crystal  space group  case  functional  remark  result  experiment
Heusler Co₂MnGa  -  -  PBE  -  density of electronic states g(E) within roughly 0.2 eV on either side of the Fermi level 0.533 states/eV per atom; ⟨v_F⟩ 1.967 10⁵ m/s; spin polarization near the Fermi level 76.10 %; highest spin magnetic moment among all atomic sites 2.599 μ_B  ordered moment 3 μB (L21, for Mn)
ZrIn  Pm-3m  -  r²SCAN  -  density of electronic states g(E) within roughly 0.2 eV on either side of the Fermi level 1.093 states/eV per atom; ⟨v_F⟩ 3.534 10⁵ m/s  -
Pt₆PbSi₂  P-6  fixed Pt₆GeSi₂ cell  PBE  -  density of electronic states g(E) within roughly 0.2 eV on either side of the Fermi level 0.177 states/eV per atom  -
Ti₄CN₃  C2/m  uniaxial strain ε = +1.6% along [100]  LAK  -  density of electronic states g(E) within roughly 0.2 eV on either side of the Fermi level 0.347 states/eV per atom  -
ordered Cd₀.₃₇₅Zn₀.₆₂₅  Pmm2  6 GPa  LDA  doubtful: it relaxed to a cell whose proportions differ from the given one's by over 8%  density of electronic states g(E) within roughly 0.2 eV on either side of the Fermi level 0.218 states/eV per atom  -
Ge₃C  R3m  -  LDA  -  density of electronic states g(E) within roughly 0.2 eV on either side of the Fermi level 0.158 states/eV per atom  -
NiCdGe₈  C222  -  revPBE  -  density of electronic states g(E) within roughly 0.2 eV on either side of the Fermi level 0.443 states/eV per atom  -
diplatinum silicide  P6₃/mmc  12 GPa  PBEsol  -  density of electronic states g(E) within roughly 0.2 eV on either side of the Fermi level 0.475 states/eV per atom  -
TiSnS4  -  sheet  LDA  -  density of electronic states g(E) within roughly 0.2 eV on either side of the Fermi level 0.157 states/eV per atom  -
TaNbC2  P4/mmm  at 10 GPa  PBEsol  -  density of electronic states g(E) within roughly 0.2 eV on either side of the Fermi level 0.321 states/eV per atom; ⟨v_F⟩ 8.861 10⁵ m/s  -
Co₂CuAl₅  Pm  -  rSCAN  -  density of electronic states g(E) within roughly 0.2 eV on either side of the Fermi level 0.330 states/eV per atom  -
Pt₂CoNiSi₄  Pm  -  LDA  -  density of electronic states g(E) within roughly 0.2 eV on either side of the Fermi level 0.286 states/eV per atom  -
Ba₃Zr₃Sn₂C₂  P-4m2  -  PBE+rVV10L  -  density of electronic states g(E) within roughly 0.2 eV on either side of the Fermi level 0.623 states/eV per atom  -
Ti₂NbVSi₄  Pmmm  (001) in-plane biaxial strain of -3%  r²SCAN  -  density of electronic states g(E) within roughly 0.2 eV on either side of the Fermi level 0.555 states/eV per atom  -
Ti₂CoCu  P4/mmm  uniaxial strain ε = -1% along [100]  revPBE  -  density of electronic states g(E) within roughly 0.2 eV on either side of the Fermi level 1.133 states/eV per atom; ⟨v_F⟩ 2.767 10⁵ m/s  -
SnPt2Te6  P-3m1  -1.6% uniaxial strain along [0001]  PBE+D3(BJ)  -  density of electronic states g(E) within roughly 0.2 eV on either side of the Fermi level 0.445 states/eV per atom; E_strain 0.998 meV atom⁻¹; uniaxial normal stress (compression negative) -0.890 GPa  -